Computed values

rev-vdW-DF2 predicts that CH<sub>3</sub>OH adsorbed on the Ru(10-15) surface with 1.8 preadsorbed EtCp ligands per nm² (periodic surface cell of 1.69 square nanometres) has a shortest bond from adsorbate O to surface Ru of 2.27 Å, a C-H bond length within the adsorbate of 1.10 Å, a C-O bond length within the adsorbate of 1.44 Å and a O-H bond length within the adsorbate of 1.00 Å.